Computed values

2H-MoS2, Ti(Mo) center
functional: HSE06
remark: not converged with the cell's size; less sure for a partly filled d or f shell; this method missed its lab check
ε(0/-1) − E_v: 0.24 eV
E_c − ε(0/-1): 1.21 eV

O on Se's site beside a vacancy of Se across the layer in free-standing monolayer 2H-WSe2
functional: r²SCAN+rVV10
remark: such values missed their lab check
ε(0/-1) − E_v: 1.54 eV
E_c − ε(0/-1): 0.16 eV
defect level ε(0/-1) with respect to the vacuum level: -3.81 eV